DFT results

Within LAK on r2SCAN geometries, an O atom (bonded to 2 In and 1 Ga; to 3 In and 1 Ga without the defect; 2.73 Å from the defect) at interstitial H (charge -1; as H on metal; nearest metals In at 1.9 Å, In at 2.0 Å, Ga at 2.6 Å, In at 2.9 Å and Ga at 3.4 Å) in amorphous In-Ga-O with In:Ga = 1:1 (remark: such values missed their lab check; a learned potential made the glass; usually not the lowest form at this charge; includes a lasting rearrangement of the glass) is found to have a ¹⁷O quadrupolar coupling constant C_Q of -2.83 MHz.

Within LAK on r2SCAN geometries, an O atom (bonded to 1 In, 1 Ga and 1 Zn; 3.34 Å from the defect) at an O vacancy holding one H (charge -1; as H on metal; the missing O was bonded to 1 In and 2 Zn; nearest metals Zn at 1.9 Å, Zn at 1.9 Å, In at 2.5 Å, Zn at 3.0 Å and Ga at 3.1 Å) in amorphous In-Ga-Zn-O (In:Ga:Zn = 1:1:4) (remark: such values missed their lab check; a learned potential made the glass; metals trap two of the electrons, and in HSE06 such forms are almost never as stable as charge +1; includes a lasting rearrangement of the glass) is found to have a ¹⁷O quadrupolar coupling constant C_Q of 4.19 MHz.

Within r2SCAN with semicore states, an O atom (bonded to 1 In, 1 Ga and 2 Zn at 1.84 to 2.39 Å) in amorphous In-Ga-Zn-O (In:Ga:Zn = 2:2:1) (quenched structure 4, no defects) (remark: such values missed their lab check; a learned potential made the glass) is found to have a ¹⁷O quadrupolar coupling constant C_Q of -3.16 MHz.

An O atom (bonded to 2 Ga and 1 Zn; 3.46 Å from the defect) at an O vacancy holding one H (charge +1; as H on metal; the missing O was bonded to 1 In and 2 Zn; nearest metals Zn at 1.8 Å, In at 2.2 Å, Zn at 2.9 Å, Ga at 3.1 Å and Ga at 3.2 Å) in low-density amorphous InGaZnO4 (5.24 g/cm³) was studied in HSE06 on r2SCAN geometries (remark: such values missed their lab check; a learned potential made the glass), where its ¹⁷O quadrupolar coupling constant C_Q equals 6.27 MHz.